Relaxed structures from a DFT study of interstitial Ti in InAl3P4 (P-43m)

They can include metastable forms and reference structures, such as a clean host or a free molecule. Learned potentials proposed many of the starting structures, and made any amorphous part.

A periodic cell (Al36In12P48Ti, charge +1, atomic moments summing to 2 μB), relaxed in r2SCAN:
97
Lattice="5.5794 11.1589 5.5794 5.5794 5.5794 -11.1589 -5.5794 11.1589 -5.5794" pbc="T T T"
P 1.459 15.258 -12.627
Al 2.792 13.928 -11.168
In 0.015 16.726 -11.178
Al 2.846 19.468 -11.158
Al -2.759 13.916 -11.146
In 5.57 16.732 -11.129
P 4.132 9.688 -9.715
P 1.473 12.59 -9.707
P 7.036 12.585 -9.697
P 4.125 15.25 -9.698
P -1.442 15.276 -9.718
P 1.458 18.193 -9.719
P 4.134 20.846 -9.715
Al 2.825 5.587 -8.391
Al 5.58 8.308 -8.434
Al 2.802 11.136 -8.366
Al -0.013 13.913 -8.406
Al 5.588 13.928 -8.357
Al 2.806 16.743 -8.402
Al 0.008 19.535 -8.381
Al 5.59 19.512 -8.373
Al 2.786 22.297 -8.384
Al 5.585 25.084 -8.384
P 7.153 9.574 -7.154
P -1.45 12.594 -7.053
P 1.396 15.329 -7.111
P 4.123 23.755 -7.055
P 4.139 7.038 -7.042
P 1.463 9.685 -7.047
P 4.124 12.604 -6.999
P 7.045 15.263 -7.041
P 4.125 18.18 -7.046
P 1.466 20.847 -7.044
P 7.039 20.843 -7.041
In 5.759 10.981 -5.76
Al 2.685 14.049 -5.682
In -0.009 5.602 -5.559
Al 2.8 8.375 -5.588
In 0.012 11.142 -5.595
Al -2.782 13.925 -5.601
Al 8.365 13.927 -5.586
In 5.592 16.723 -5.595
In -0.011 16.763 -5.587
Al 2.799 19.511 -5.586
Al 8.375 19.509 -5.592
In 5.586 22.302 -5.592
Ti 4.189 12.542 -4.191
P -4.105 12.57 -4.157
P -1.422 15.251 -4.159
P 1.481 7.037 -4.123
P -1.443 9.686 -4.139
P 4.129 9.742 -4.131
P 1.482 12.6 -4.127
P 6.997 12.604 -4.126
P 4.13 15.255 -4.131
P 9.707 15.26 -4.137
P 1.47 18.177 -4.129
P 7.043 18.179 -4.131
P 4.135 20.843 -4.14
Al 2.796 5.558 -2.798
Al -0.019 8.328 -2.806
Al -2.782 11.126 -2.801
Al 0.024 13.937 -2.793
Al -2.734 16.723 -2.843
Al 2.792 16.714 -2.794
Al 0.01 19.512 -2.8
Al 5.584 19.51 -2.802
Al 2.798 22.288 -2.803
Al 2.683 11.044 -2.681
Al 5.683 14.049 -2.683
P 1.464 4.106 -1.468
P -1.464 7.009 -1.464
P 4.121 7.04 -1.484
P -1.428 12.578 -1.481
P 4.123 12.605 -1.48
P 1.464 15.269 -1.464
P -1.455 18.18 -1.471
P 4.125 18.179 -1.475
P 1.465 20.838 -1.47
P 1.397 9.62 -1.393
P 7.106 15.337 -1.395
In 0.008 5.56 -0.015
Al 2.806 8.328 0.022
In 5.591 11.142 -0.013
Al 2.791 13.941 -0.012
In 0.007 16.732 -0.008
Al 2.797 19.511 -0.012
In 0 22.289 -0.029
P 4.133 9.691 1.446
P 7.044 12.595 1.449
P 4.133 15.264 1.443
P 1.472 18.178 1.448
P 1.472 12.605 1.451
Al 2.797 11.141 2.782
Al 5.588 13.93 2.779
Al 2.791 16.709 2.781
P 4.127 12.601 4.107

A periodic cell (Al18In6P24Ti, charge +1, atomic moments summing to 1.7 μB), relaxed in r2SCAN:
49
Lattice="-5.5794 -5.5794 5.5794 -5.5794 5.5794 5.5794 -5.5794 0 -11.1589" pbc="T T T"
Al -8.32 0.006 -8.346
P -9.645 -1.438 -7.006
P -6.999 1.467 -7.017
Al -8.326 -2.788 -5.559
In -5.554 0 -5.584
Al -8.327 2.795 -5.56
In -11.099 0.002 -5.543
P -9.666 -4.106 -4.105
P -12.566 -1.443 -4.105
P -7.004 -1.438 -4.113
P -9.656 1.467 -4.104
P -12.56 4.135 -4.09
Al -11.128 -2.788 -2.774
Al -8.335 0.006 -2.776
Al -2.731 0.04 -2.8
Al -11.109 2.79 -2.77
Al -13.872 -0.011 -2.741
P -6.99 -4.165 -1.454
P -9.676 -1.444 -1.455
P -7.022 1.496 -1.467
P -15.237 -1.44 -1.429
P -4.057 -1.403 -1.438
P -12.569 1.473 -1.436
P -9.668 4.132 -1.438
Al -8.411 -2.775 0.02
Ti -5.536 -2.786 0.013
In -16.685 0.002 0.028
In -11.127 0.002 0.007
In -5.532 0.18 0.013
Al -8.349 2.799 0.009
P -9.683 -4.133 1.463
P -12.576 -1.439 1.466
P -7.013 -1.411 1.472
P -9.657 1.45 1.456
P -4.057 1.497 1.509
P -7.026 4.087 1.506
Al -11.126 2.789 2.728
Al -11.129 -2.781 2.78
Al -13.944 -0.013 2.778
Al -8.346 0.037 2.837
Al -5.53 2.802 2.838
Al -5.529 -2.785 2.897
P -9.628 -1.499 4.108
P -7.001 -4.129 4.163
P -6.975 1.448 4.154
Al -8.308 -2.782 5.613
In -11.115 -0.179 5.594
Al -8.251 2.805 5.595
P -9.674 1.416 7.074

A periodic cell (Al36In12P48Ti, charge +3, atomic moments summing to 0.7 μB), relaxed in r2SCAN:
97
Lattice="5.5794 11.1589 5.5794 5.5794 5.5794 -11.1589 -5.5794 11.1589 -5.5794" pbc="T T T"
Al 0.006 13.969 -13.956
P 1.48 15.285 -12.617
P 4.096 23.79 -12.628
In -0.11 16.659 -11.26
Al 2.779 19.529 -11.325
In 0.011 11.167 -11.156
Al 2.791 13.918 -11.172
Al 2.824 8.362 -11.149
P 4.135 9.714 -9.713
P 1.465 12.609 -9.703
P 4.166 15.238 -9.743
P -1.458 15.277 -9.681
P 1.442 18.146 -9.725
P 4.18 20.88 -9.73
P 7.057 23.785 -9.675
Al 2.796 5.57 -8.369
Al 5.58 8.367 -8.405
Al 2.793 11.147 -8.375
Al 0.001 13.921 -8.375
Al 5.596 13.923 -8.365
Al 2.807 16.562 -8.39
Ti 2.796 19.542 -8.384
Al 5.767 19.519 -8.372
Al 2.774 22.46 -8.366
Al 0.018 8.364 -8.339
Al -2.787 11.154 -8.344
P 4.108 7.07 -7.058
P 7.017 9.732 -7.075
P 1.456 9.716 -7.03
P -1.458 12.617 -7.037
P 4.121 12.613 -7.048
P 1.442 15.252 -7.021
P 7.039 15.286 -7.047
P 4.156 18.162 -7.027
P 1.428 20.877 -6.96
P 7.076 20.883 -7.009
P 4.141 23.798 -7.022
Al 2.784 2.805 -5.577
In 0.009 5.593 -5.576
Al -2.774 8.377 -5.579
Al 2.765 8.37 -5.586
In -5.568 11.17 -5.58
In -0.004 11.165 -5.582
In 5.577 11.173 -5.596
Al 2.799 13.926 -5.579
Al -2.788 13.951 -5.59
Al 8.382 13.977 -5.574
In 0.007 16.748 -5.593
In 5.657 16.682 -5.486
Al 2.778 19.559 -5.415
P 4.1 9.737 -4.157
P 1.461 7.041 -4.122
P -1.447 9.702 -4.131
P -4.111 12.621 -4.129
P 1.462 12.613 -4.128
P 7.017 12.643 -4.146
P -1.442 15.285 -4.146
P 4.109 15.275 -4.118
P 9.717 15.294 -4.127
P 1.449 18.163 -4.091
P 7.06 18.214 -4.104
P 4.164 20.884 -4.09
Al 0.007 2.795 -2.782
Al -2.753 5.576 -2.794
Al 2.767 5.575 -2.793
Al 0.003 8.371 -2.798
Al 5.441 8.4 -2.798
Al -2.789 11.151 -2.822
Al 2.768 11.159 -2.787
Al 0.01 13.956 -2.822
Al 5.589 13.974 -2.779
Al -2.774 16.738 -2.827
Al 2.809 16.729 -2.765
Al 0.017 19.535 -2.772
P 1.456 4.124 -1.456
P -1.445 7.04 -1.469
P 4.106 7.027 -1.454
P 1.455 9.701 -1.458
P -1.435 12.602 -1.494
P 4.118 12.631 -1.489
P 1.462 15.257 -1.452
P 4.126 18.195 -1.452
P 7.04 15.293 -1.448
P 1.459 20.861 -1.443
In 0.106 16.86 -0.1
In 0.005 5.586 -0.01
Al 2.777 8.371 -0.004
In 0.01 11.159 -0.017
Al 2.821 13.96 0.003
In 5.483 11.267 0.094
P 1.465 7.035 1.449
P 1.505 12.58 1.427
P 4.132 9.672 1.459
P 7.064 12.621 1.468
P 4.145 15.284 1.451
Al 2.821 11.146 2.804
P 4.133 12.615 4.12

A periodic cell (Al18In6P24Ti, charge +3, atomic moments summing to 0.8 μB), relaxed in r2SCAN with forces of up to 0.12 eV/Å left:
49
Lattice="-5.5794 -5.5794 5.5794 -5.5794 5.5794 5.5794 -5.5794 0 -11.1589" pbc="T T T"
P -7.043 1.431 -7.048
Al -8.429 -2.742 -5.587
In -5.608 -0.02 -5.625
Al -8.338 2.755 -5.601
In -11.118 -0.005 -5.545
P -9.686 -4.126 -4.125
P -12.603 -1.45 -4.127
P -7.031 -1.472 -4.131
P -9.663 1.46 -4.1
Al -11.134 2.846 -2.85
Al -11.182 -2.835 -2.79
Al -8.374 -0.036 -2.787
Al -2.758 -0.009 -2.768
Al -5.653 2.604 -2.661
P -12.733 1.596 -1.6
P -4.129 -1.473 -1.483
P -9.679 4.105 -1.451
P -9.732 -1.477 -1.367
P -15.239 -1.438 -1.437
P -7.097 1.371 -1.383
In -11.365 0.202 -0.228
Al -8.26 -2.975 -0.119
In -16.721 0.001 -0.007
In -5.551 -0.032 0.01
Al -8.372 2.774 0.02
P -9.702 -4.124 1.443
P -12.491 -1.47 1.431
Ti -9.775 -1.396 1.383
P -1.457 -1.418 1.439
P -9.705 1.337 1.448
P -4.132 1.46 1.439
P -7.112 -1.469 1.455
P -7.036 4.1 1.459
Al -5.597 -2.827 2.802
Al -13.947 -0.033 2.759
Al -2.801 0.003 2.772
Al -11.145 2.777 2.762
Al -5.526 2.822 2.791
Al -8.204 0.135 2.954
P -12.542 1.367 4.039
P -7.023 -4.146 4.122
P -9.666 -1.472 4.062
P -4.163 -1.434 4.087
P -6.942 1.551 4.216
Al -8.319 -2.831 5.579
In -11.157 -0.044 5.578
Al -8.383 2.828 5.602
P -9.74 1.458 6.99
Al -8.409 -0.008 8.313

A periodic cell (Al18In6P24Ti, charge +2, atomic moments summing to 1.2 μB), relaxed in r2SCAN:
49
Lattice="-5.5794 -5.5794 5.5794 -5.5794 5.5794 5.5794 -5.5794 0 -11.1589" pbc="T T T"
Al -8.384 -0.016 -8.347
P -9.69 -1.495 -7.037
P -7.038 1.426 -7.022
Al -8.397 -2.813 -5.556
Al -8.368 2.787 -5.639
In -11.169 5.555 -5.566
In -5.639 0.039 -5.49
P -9.734 -4.132 -4.117
P -12.615 -1.466 -4.089
P -7.024 -1.513 -4.116
P -9.781 1.378 -4.125
Al -11.175 -2.815 -2.778
Al -8.372 -0.15 -2.767
Al -11.311 2.751 -2.795
Ti -8.357 2.757 -2.774
Al -2.772 -0.014 -2.739
P -4.103 -1.494 -1.452
P -7.014 -4.132 -1.399
P -9.708 -1.534 -1.422
P -12.659 1.415 -1.415
P -7.011 1.382 -1.355
P -9.726 4.119 -1.406
In -11.074 0.04 -0.069
Al -8.349 -2.813 0.045
In -5.47 -0.098 0.093
Al -8.346 2.755 0.175
P -12.548 -1.405 1.417
P -9.679 -4.157 1.488
P -7.032 -1.469 1.485
P -1.493 -1.45 1.453
P -9.725 1.416 1.517
P -4.117 1.454 1.496
P -7.011 4.13 1.512
Al -11.062 -2.789 2.812
Al -5.583 -2.831 2.808
Al -8.361 -0.028 2.821
Al -13.919 0.109 2.786
Al -11.163 2.768 2.835
Al -5.58 2.765 2.822
P -7.048 1.446 4.138
P -4.14 4.113 4.139
P -7.034 -4.137 4.159
P -9.679 -1.47 4.17
In -5.651 -0.103 5.498
Al -8.356 -2.816 5.615
In -11.146 -0.031 5.608
Al -8.381 2.751 5.603
P -9.71 1.431 7.053
Al -8.392 -0.024 8.377

A periodic cell (Al36In12P48Ti, charge +2, atomic moments summing to 1.2 μB), relaxed in r2SCAN:
97
Lattice="5.5794 11.1589 5.5794 5.5794 5.5794 -11.1589 -5.5794 11.1589 -5.5794" pbc="T T T"
P 1.458 18.197 -15.279
Al 0.004 13.958 -13.959
P 1.476 15.271 -12.625
P 4.097 23.798 -12.634
In -0.068 16.681 -11.258
Al 2.809 8.371 -11.151
In 0.001 11.167 -11.158
Al 2.786 13.923 -11.162
In 5.575 16.744 -11.159
Al 2.823 19.567 -11.247
P 4.211 20.944 -9.784
P 4.132 9.713 -9.708
P 1.456 12.61 -9.697
P 7.034 12.614 -9.695
P -1.451 15.29 -9.695
P 4.14 15.255 -9.72
P 1.393 18.141 -9.706
Al 2.79 5.574 -8.365
Al 5.577 8.37 -8.385
Al 2.789 11.149 -8.37
Al -0.012 13.928 -8.372
Al 5.579 13.926 -8.361
Al 2.77 16.583 -8.363
Ti 2.792 19.536 -8.369
Al 5.687 19.573 -8.406
Al 2.833 22.419 -8.409
Al 0.007 8.368 -8.345
Al -2.795 11.159 -8.344
P 4.103 7.062 -7.051
P 7.049 15.273 -7.056
P 1.453 9.71 -7.03
P 7.018 9.716 -7.044
P -1.467 12.62 -7.032
P 4.114 12.611 -7.035
P 1.423 15.244 -7.001
P 4.128 18.146 -6.987
P 1.408 20.879 -6.979
P 7.053 20.877 -7.015
P 4.134 23.797 -7.023
Al 2.786 2.807 -5.575
In -0.001 5.589 -5.574
Al -2.774 8.385 -5.576
Al 2.765 8.368 -5.577
In 0 11.17 -5.583
In 5.576 11.166 -5.58
Al -2.796 13.95 -5.578
Al 2.792 13.927 -5.567
Al 8.376 13.962 -5.572
In -0.013 16.737 -5.569
In 5.675 16.686 -5.519
Al 2.781 19.526 -5.421
P 1.453 7.037 -4.117
P -1.444 9.712 -4.127
P 4.093 9.727 -4.139
P 1.452 12.616 -4.115
P 7.022 12.634 -4.131
P -1.46 15.28 -4.123
P 4.122 15.288 -4.133
P 9.708 15.291 -4.125
P 1.431 18.167 -4.081
P 7.053 18.214 -4.106
P 4.146 20.884 -4.092
Al -0.001 2.797 -2.778
Al -2.772 5.576 -2.791
Al 2.765 5.568 -2.792
Al -0.003 8.372 -2.791
Al 5.424 8.355 -2.786
Al -2.79 11.154 -2.808
Al 2.762 11.158 -2.78
Al -0.004 13.951 -2.799
Al 5.58 13.968 -2.784
Al 2.809 16.73 -2.777
Al -0.002 19.55 -2.778
P -1.456 7.038 -1.463
P -1.453 12.606 -1.469
P 4.102 12.637 -1.48
P 1.47 15.264 -1.465
P 4.122 18.198 -1.453
P 1.45 4.122 -1.449
P 4.077 7.013 -1.427
P 1.443 9.704 -1.447
P 7.031 15.291 -1.449
P 1.452 20.864 -1.444
In 0.104 16.855 -0.109
In 0.001 0.012 0.002
In 0.002 5.589 -0.005
Al 2.766 8.377 0.013
Al 2.798 13.959 0.01
In 5.519 11.269 0.057
P 4.134 9.703 1.443
P 1.473 12.599 1.448
P 7.057 12.633 1.476
P 4.132 15.283 1.455
P 1.48 18.212 1.472
Al 2.788 5.575 2.778
Al 2.81 11.156 2.793
P 4.122 12.619 4.122

A periodic cell (Al18In6P24Ti, charge +1, atomic moments summing to 1.6 μB), relaxed in r2SCAN with forces of up to 0.12 eV/Å left:
49
Lattice="-5.5794 -5.5794 5.5794 -5.5794 5.5794 5.5794 -5.5794 0 -11.1589" pbc="T T T"
Al -8.38 -0.023 -8.355
P -9.692 -1.489 -7.029
P -7.034 1.429 -7.042
Al -8.387 -2.813 -5.555
Al -8.381 2.767 -5.643
In -11.167 5.548 -5.555
In -5.649 0.057 -5.482
P -9.757 1.382 -4.16
P -9.724 -4.139 -4.118
P -12.633 -1.491 -4.075
P -7.026 -1.515 -4.107
Al -11.158 -2.814 -2.775
Al -8.372 -0.116 -2.766
Al -11.249 2.769 -2.776
Ti -8.366 2.765 -2.766
Al -2.766 -0.02 -2.75
P -4.104 -1.488 -1.452
P -7.014 -4.137 -1.409
P -9.714 -1.513 -1.417
P -12.653 1.43 -1.434
P -6.985 1.381 -1.37
P -9.758 4.149 -1.376
Al -8.352 -2.811 0.03
In -11.097 0.057 -0.048
In -5.503 -0.105 0.094
Al -8.362 2.769 0.114
P -12.558 -1.431 1.43
P -9.665 -4.152 1.484
P -7.046 -1.486 1.5
P -1.481 -1.468 1.462
P -9.709 1.427 1.511
P -4.12 1.449 1.488
P -7.015 4.115 1.494
Al -11.066 -2.811 2.825
Al -5.579 -2.829 2.814
Al -8.359 -0.02 2.825
Al -13.946 0.071 2.816
Al -11.158 2.765 2.829
Al -5.58 2.765 2.814
P -7.038 1.448 4.142
P -4.144 4.116 4.133
P -7.03 -4.142 4.157
P -9.677 -1.468 4.168
In -5.658 -0.109 5.535
Al -8.36 -2.822 5.61
In -11.149 -0.03 5.605
Al -8.377 2.758 5.6
P -9.706 1.437 7.053
Al -8.39 -0.021 8.38

A periodic cell (Al18In6P24Ti, charge +1, atomic moments summing to 2 μB), relaxed in r2SCAN:
49
Lattice="-5.5794 -5.5794 5.5794 -5.5794 5.5794 5.5794 -5.5794 0 -11.1589" pbc="T T T"
Al -8.367 0.029 -8.366
P -7.029 1.466 -7.032
In -11.141 -5.557 -5.586
Al -8.413 -2.726 -5.56
In -5.574 0.024 -5.582
Al -8.335 2.803 -5.578
In -11.129 0.011 -5.544
P -9.697 -4.107 -4.113
P -12.604 -1.444 -4.117
P -7.029 -1.433 -4.121
P -9.675 1.483 -4.11
Al -11.156 -2.78 -2.769
Al -8.388 -0.013 -2.777
Al -2.779 0.023 -2.783
Al -11.14 2.849 -2.828
Al -5.668 2.686 -2.668
P -12.728 1.592 -1.565
P -4.117 -1.444 -1.467
P -9.694 4.138 -1.452
P -9.709 -1.45 -1.4
P -15.252 -1.432 -1.446
P -7.096 1.403 -1.38
In -11.339 0.181 -0.173
Al -8.251 -2.894 -0.102
In -5.557 -0.012 0.021
Al -8.39 2.805 0.029
Ti -9.755 -1.385 1.397
P -1.453 -1.406 1.449
P -9.692 -4.091 1.461
P -12.557 -1.452 1.462
P -7.05 -1.454 1.464
P -9.696 1.409 1.454
P -4.117 1.474 1.452
P -7.035 4.137 1.461
Al -5.591 -2.783 2.801
Al -13.944 -0.009 2.766
Al -11.128 2.805 2.755
Al -5.542 2.834 2.781
Al -8.241 0.113 2.909
P -7.029 -4.117 4.125
P -9.669 -1.46 4.104
P -4.139 -1.423 4.111
P -12.537 1.404 4.052
P -6.959 1.544 4.194
Al -8.343 -2.79 5.58
In -11.137 -0.023 5.578
Al -8.376 2.835 5.6
P -9.726 1.482 7.017
Al -8.402 0.009 8.322

A periodic cell (Al18In6P24Ti, charge +3, net moment 1 μB), relaxed in HSE06 with forces of up to 0.12 eV/Å left:
49
Lattice="-5.5794 -5.5794 5.5794 -5.5794 5.5794 5.5794 -5.5794 0 -11.1589" pbc="T T T"
P -7.039 1.424 -7.05
P -9.693 -1.48 -7.016
Al -8.403 2.757 -5.696
Al -8.406 -2.819 -5.557
In -5.68 0.051 -5.49
P -9.734 -4.143 -4.111
P -12.633 -1.48 -4.08
P -7.028 -1.53 -4.115
P -9.759 1.399 -4.133
Al -11.175 -2.81 -2.79
Al -8.382 -0.175 -2.777
Al -11.303 2.763 -2.772
Ti -8.334 2.764 -2.771
Al -2.76 -0.021 -2.745
P -4.109 -1.479 -1.456
P -6.999 -4.127 -1.399
P -9.722 -1.533 -1.412
P -12.67 1.415 -1.421
P -6.999 1.39 -1.407
P -9.74 4.13 -1.389
In -11.068 0.078 -0.079
Al -8.336 -2.809 0.037
In -5.475 -0.127 0.126
Al -8.381 2.8 0.17
P -9.66 -4.177 1.454
P -7.046 -1.481 1.501
P -1.479 -1.459 1.462
P -12.565 -1.438 1.452
P -9.706 1.41 1.523
P -4.119 1.456 1.481
P -7.005 4.116 1.505
Al -10.977 -2.807 2.818
Al -5.574 -2.824 2.816
Al -8.34 -0.023 2.838
Al -2.816 -0.027 2.798
Al -13.938 0.133 2.829
Al -11.148 2.769 2.833
Al -5.577 2.755 2.818
P -7.026 -4.141 4.146
P -4.154 4.125 4.129
P -9.663 -1.46 4.184
P -7.046 1.465 4.152
In -5.689 -0.115 5.511
Al -8.344 -2.832 5.608
In -11.142 -0.028 5.617
Al -8.389 2.764 5.61
In -5.599 5.556 5.595
P -9.71 1.437 7.055
Al -8.399 -0.023 8.369

A periodic cell (Al18In6P24Ti, charge +2, net moment 2 μB), relaxed in HSE06:
49
Lattice="-5.5794 -5.5794 5.5794 -5.5794 5.5794 5.5794 -5.5794 0 -11.1589" pbc="T T T"
P -7.038 1.431 -7.044
Al -8.426 -2.742 -5.576
In -11.131 -0.003 -5.555
In -5.594 -0.013 -5.608
Al -8.329 2.764 -5.586
P -9.69 -4.129 -4.12
P -12.595 -1.461 -4.124
P -7.033 -1.465 -4.128
P -9.672 1.453 -4.107
Al -11.137 2.841 -2.851
Al -11.164 -2.821 -2.771
Al -8.39 -0.045 -2.778
Al -2.767 0 -2.781
Al -5.652 2.617 -2.651
P -12.748 1.597 -1.604
P -4.125 -1.468 -1.486
P -9.686 4.112 -1.455
P -9.734 -1.467 -1.36
P -15.245 -1.45 -1.438
P -7.103 1.367 -1.379
In -11.366 0.208 -0.22
Al -8.233 -2.951 -0.095
In -16.718 0.004 -0.01
In -5.545 -0.032 0.009
Al -8.386 2.777 0.023
P -9.704 -4.125 1.444
P -12.5 -1.464 1.426
P -7.059 -1.474 1.449
Ti -9.774 -1.394 1.383
P -1.456 -1.421 1.432
P -9.717 1.357 1.432
P -4.124 1.458 1.441
P -7.037 4.107 1.456
Al -13.937 -0.042 2.749
Al -5.589 -2.82 2.797
Al -2.797 0.002 2.776
Al -11.139 2.777 2.752
Al -5.535 2.816 2.786
Al -8.228 0.097 2.912
P -12.543 1.369 4.037
P -7.022 -4.142 4.121
P -9.68 -1.482 4.092
P -4.156 -1.438 4.097
P -6.963 1.531 4.192
Al -8.328 -2.821 5.579
In -11.153 -0.044 5.576
Al -8.382 2.819 5.593
P -9.732 1.452 6.996
Al -8.409 -0.019 8.31

A periodic cell (Al18In6P24Ti, charge +1, net moment 3 μB), relaxed in HSE06 with forces of up to 0.15 eV/Å left:
49
Lattice="-5.5794 -5.5794 5.5794 -5.5794 5.5794 5.5794 -5.5794 0 -11.1589" pbc="T T T"
P -7.038 -1.441 -9.694
P -7.048 1.49 -7.038
Al -8.346 -2.778 -5.61
In -5.583 0.026 -5.581
Al -8.487 2.683 -5.474
P -9.641 -4.178 -4.2
P -7.043 -1.438 -4.131
P -9.783 1.401 -4.05
Al -11.071 -2.894 -2.91
Al -5.603 -2.73 -2.75
Al -8.375 -0.011 -2.766
Al -2.792 0.029 -2.793
Al -11.192 2.804 -2.755
P -7.066 -4.098 -1.467
P -15.265 -1.457 -1.463
P -9.767 -1.449 -1.459
P -4.126 -1.409 -1.45
P -12.617 1.403 -1.452
P -7.043 1.473 -1.467
P -9.71 4.144 -1.458
Ti -12.566 -1.386 -1.394
Al -8.406 -2.775 -0.002
In -5.595 0.024 0.002
Al -8.325 2.853 -0.017
In -10.977 0.182 0.17
P -12.605 -1.447 1.394
P -7.064 -1.43 1.442
P -9.71 -4.114 1.453
P -4.13 1.462 1.455
P -7.018 4.159 1.468
P -9.589 1.595 1.571
Al -11.164 -2.781 2.766
Al -5.62 -2.743 2.8
Al -13.928 -0.015 2.776
Al -8.336 0.007 2.837
Al -2.8 0.024 2.784
Al -5.567 2.796 2.778
P -7.044 -4.105 4.13
P -9.714 -1.449 4.116
P -4.123 -1.444 4.12
P -7.013 1.482 4.143
In -11.186 0.011 5.54
Al -8.394 -2.787 5.584
In -5.601 -0.023 5.579
Al -8.362 2.835 5.561
In -5.598 5.567 5.553
P -9.783 1.547 6.965
P -7.066 -1.455 7.058
Al -8.498 0.115 8.251

A periodic cell (Al18In6P24Ti, net moment 4 μB), relaxed in HSE06:
49
Lattice="-5.5794 -5.5794 5.5794 -5.5794 5.5794 5.5794 -5.5794 0 -11.1589" pbc="T T T"
P -7.043 1.454 -7.035
Al -8.368 -2.746 -5.58
In -11.154 -0.002 -5.574
In -5.582 0 -5.594
Al -8.368 2.774 -5.581
P -9.749 -4.114 -4.112
P -7.017 -1.453 -4.125
P -9.698 1.454 -4.129
Al -11.186 -2.782 -2.777
Al -8.348 0.01 -2.81
Al -2.799 -0.001 -2.807
Al -11.133 2.797 -2.807
Al -5.552 2.771 -2.786
P -7.023 -4.116 -1.457
P -9.65 -1.49 -1.498
P -4.123 -1.448 -1.461
P -12.565 1.468 -1.472
P -7.029 1.46 -1.459
P -9.702 4.111 -1.446
Al -8.349 -2.797 0.003
Ti -13.945 0.002 -0.006
In -11.003 -0.017 -0.011
In -5.576 0.001 -0.004
In -0.15 -0.019 -0.002
Al -8.351 2.798 -0.002
P -9.701 -4.131 1.435
P -12.558 -1.456 1.484
P -1.503 -1.488 1.49
P -7.032 -1.446 1.455
P -9.668 1.475 1.47
P -4.127 1.461 1.455
P -7.03 4.134 1.451
Al -5.58 -2.789 2.788
Al -13.95 -0.002 2.842
Al -8.358 -0.001 2.8
Al -2.81 0.008 2.803
Al -11.156 2.79 2.785
Al -5.606 2.77 2.781
P -7.07 -4.104 4.102
P -4.138 -1.455 4.12
P -9.706 -1.446 4.121
P -7.037 1.449 4.139
P -4.177 4.121 4.088
Al -8.386 -2.781 5.576
In -11.157 0.002 5.575
Al -8.386 2.783 5.574
P -7.035 -1.468 7.019
P -9.713 1.463 7.031
Al -8.366 -0.003 8.312

A periodic cell (Al18In6P24Ti, charge -1, net moment 5 μB), relaxed in HSE06:
49
Lattice="-5.5794 -5.5794 5.5794 -5.5794 5.5794 5.5794 -5.5794 0 -11.1589" pbc="T T T"
Al -8.329 0.002 -8.358
P -9.649 -1.444 -7.01
P -6.992 1.457 -7.023
P -9.668 4.112 -7.001
Al -8.328 -2.793 -5.56
In -11.115 0.002 -5.561
In -5.538 0.003 -5.563
Al -8.329 2.777 -5.56
P -9.649 -4.134 -4.101
P -12.557 -1.463 -4.104
P -7.005 -1.443 -4.114
P -9.665 1.457 -4.097
P -12.564 4.137 -4.1
Al -11.105 -2.797 -2.774
Al -13.911 -0.033 -2.768
Al -8.325 0.002 -2.766
Al -2.747 0.064 -2.778
Al -11.131 2.784 -2.767
P -7.048 -4.144 -1.493
P -4.026 -1.42 -1.492
P -9.668 -1.443 -1.444
P -12.586 1.447 -1.44
P -7.008 1.484 -1.446
P -9.677 4.114 -1.436
Al -8.345 -2.774 0.011
Ti -5.537 -2.795 0.015
In -16.694 0.008 0.018
In -11.118 0.008 0.016
In -5.536 0.08 0.017
Al -8.334 2.803 0.027
P -9.674 -4.103 1.457
P -12.568 -1.466 1.457
P -7.048 -1.417 1.527
P -9.676 1.476 1.465
P -4.068 1.485 1.485
P -7.017 4.129 1.5
Al -11.113 -2.781 2.804
Al -5.531 -2.772 2.827
Al -13.905 -0.035 2.806
Al -8.332 0.063 2.817
Al -11.127 2.806 2.789
Al -5.546 2.798 2.812
P -6.978 -4.106 4.149
P -9.635 -1.458 4.119
P -6.983 1.476 4.162
Al -8.317 -2.78 5.594
In -11.117 -0.082 5.593
Al -8.313 2.804 5.609
P -9.613 1.433 7.11

A periodic cell (Al18In6P24Ti, charge -2, net moment 4 μB), relaxed in HSE06:
49
Lattice="-5.5794 -5.5794 5.5794 -5.5794 5.5794 5.5794 -5.5794 0 -11.1589" pbc="T T T"
Al -8.336 0.01 -8.367
P -9.645 -1.438 -7.01
P -6.991 1.453 -7.022
P -9.664 4.109 -6.997
Al -8.33 -2.8 -5.559
In -11.122 0.009 -5.569
In -5.528 0.009 -5.557
Al -8.328 2.764 -5.559
P -9.649 -4.137 -4.101
P -12.554 -1.463 -4.102
P -7.009 -1.437 -4.115
P -9.668 1.453 -4.095
P -12.56 4.142 -4.1
Al -11.104 -2.808 -2.775
Al -5.556 -2.76 -2.781
Al -13.921 -0.026 -2.777
Al -8.318 0.01 -2.756
Al -2.75 0.05 -2.774
Al -11.134 2.772 -2.767
P -7.043 -4.149 -1.489
P -4.025 -1.422 -1.495
P -9.671 -1.44 -1.446
P -12.589 1.445 -1.438
P -7 1.489 -1.44
P -9.679 4.113 -1.44
Al -8.335 -2.762 0.004
Ti -5.538 -2.815 0.018
In -16.698 0.018 0.008
In -11.112 0.018 0.022
In -5.537 0.053 0.017
Al -8.34 2.807 0.026
P -9.662 -4.097 1.456
P -12.567 -1.467 1.453
P -7.052 -1.419 1.533
P -9.678 1.484 1.477
P -4.076 1.489 1.477
P -7.025 4.124 1.504
Al -11.111 -2.776 2.8
Al -5.522 -2.761 2.818
Al -13.893 -0.028 2.815
Al -8.33 0.05 2.815
Al -5.546 2.804 2.816
P -6.978 -4.097 4.14
P -9.631 -1.462 4.115
P -6.992 1.483 4.162
Al -8.313 -2.774 5.594
In -11.119 -0.109 5.594
Al -8.321 2.815 5.616
P -9.615 1.427 7.105
